Calculated properties

crystal, case, method, remark, ΔG‡ at 25 °C (maximum rise in G from the reactants or any prior minimum) [kJ/mol], log10(k_Eyring/s⁻¹) per bond at 25 °C with 1 mol/L etchant
the aqueous oxidation of the Si-Si bond of Si(OH)3-Si(SiH3)(GeH3)2 (a cluster model of SiGe) by H2O2, "3 further explicit waters, etchant at 1 mol/L, multistep oxidation", ωB97M-V/C-PCM//B3LYP-D4, this method missed its lab check, 100.2, -4.8